DFT results

crystal & symmetry & system & theory & remark & result \\
\hline
diamond cubic silicon & Fd$\bar{3}$m, #227 & silicon self-interstitial, lowest-energy structure taken separately for each charge & DFT-r2SCAN & - & relaxation volume ΔV$_{rel}$ of the 0 charge state 12.2 Å3; lower bound over defect orientations of the formation energy change per unit tensile biaxial strain in the (001) plane, defect charge 0 -123 meV/%; largest (most positive or least negative) strain derivative of the formation energy among defect orientations, (001) biaxial tension, q = 0 -79 meV/%; strain derivative of the defect formation energy for uniaxial stress along [110] (tensile strain positive), charge state 0, minimum over defect orientations -119 meV/%; dE_f/dε for uniaxial stress ∥ [110] (ε > 0 in tension, q = 0, max. over orientations) 4 meV/% \\
Sn(NEtMe)4 adsorbed on α-cristobalite SiO2(101) with 4.9 single silanols per nm² & - & molecular adsorption, coverage 0.61 nm⁻² & rev-vdW-DF2//r2SCAN+rVV10 & the same calculation in r2SCAN+rVV10 missed its lab check & binding energy to the surface (negative if bound) -1.37 eV \\
H_i in a melt-quenched a-InGaZnO$_4$ model, dT/dt = -270 K/ps during the quench & - & charge state q = -1, hydroxyl with r(O–Zn) = 2.04 Å, r(O–In) = 2.15, 2.28 Å and r(H···O) = 1.62 Å to the next O & DFT-r2SCAN & a learned potential made the glass; this method's wavenumbers just missed their lab check & O-H stretching vibration wavenumber without anharmonic correction 2940 cm-1; bond length d(O-H) 1.005 Å; Bader charge on H 0.62 e \\
outward hopping of atomic carbon at the Si-terminated C54-type TiSi$_2$(111) surface & - & axes a < b < c, 1.5 C atoms/nm², from its most stable site 2.15 to 4.3 Å deep to that up to 2.15 Å deep & rev-vdW-DF2 + harmonic transition-state theory & not checked against measurements; the clean surface is partly reconstructed & log₁₀ k (T = 200 °C, k in s⁻¹) 8.5; log₁₀ k (T = 300 °C, k in s⁻¹) 9.2; log₁₀ k (T = 400 °C, k in s⁻¹) 9.8 \\
a free-standing (110) film of 6 cation layers cut from tetragonal (P42/nmc) HfO2 & - & indexed on a 3.6 × 3.6 × 5.2 Å cell, at -3% biaxial strain, bare & r2SCAN+rVV10 & not checked against measurements; it may have no barrier to the lower form; only metastable; the k-mesh can miss a band edge & bulk-referenced electron affinity (average of the two surfaces) 3.55 eV \\
gas-phase reaction W(CO)5(py) → W(CO)4(py) + CO & - & py: pyridine & PBE0-D3(BJ) & this method missed its lab check & enthalpy of bond dissociation at 298 K 184.3 kJ/mol; reaction entropy at a temperature of 298 K and a pressure of 1 bar 163 J/(mol K) \\
β-silicon nitride & - & nitrogen antisite on the silicon site, charge 0, spin 1/2, about C1 symmetry, nucleus: Si with 4 N at 1.72 to 1.79 Å, 2.76 Å from the atom with the most spin & DD-PBE0 on HSE06 geometries & the isotropic part lacks core polarization & isotropic ²⁹Si hyperfine parameter A$_{iso}$ -4.45 MHz; ²⁹Si anisotropic hyperfine parameter b (with A∥ = a + 2b) -1.51 MHz \\
clean (0001) surface of ruthenium & - & band of the antisymmetric N-H stretch of NH2 bonded to N and Ru (one mode per cell) at the reacting site after the step N2H4 → NHNH2* + H* (N2H4 dissociates at a bond to H), 1.0 nm² per periodic cell & r2SCAN+rVV10 & the product may have lower forms & average length of the stretching bonds 1.021 Å; Cartesian IFC between the bonded atoms in the bond direction 38.3 eV/Å² \\